Simulation summary

Formula; Space group; Case; Method; Remark; Relative energy taking the Cm atomic ordering with 61% unlike-species pairs as zero [meV atom⁻¹]
ordered AlAs0.5Sb0.5; Cm, #8; Cm chemical order, 44% hetero-pairs; r2SCAN; doubtful: it includes the strain energy of another functional's geometry; 9.924